Formula; System; Theory; Remark; ¹⁷O quadrupolar coupling constant C_Q [MHz]
melt-quenched amorphous InGaZnO4 (quench rate 3 K/ps); "O atom (bonded to 2 In and 1 Zn; 3.65 Å from the defect) at an O vacancy holding one H (charge +1; as H on metal; the missing O was bonded to 2 In and 1 Zn; nearest metals Zn at 2.1 Å, In at 2.1 Å, In at 2.1 Å, Ga at 3.0 Å and Zn at 3.5 Å)"; LAK on r²SCAN geometries; "such values missed their lab check; a learned potential made the glass; the sign means little, as η is near 1"; -4.56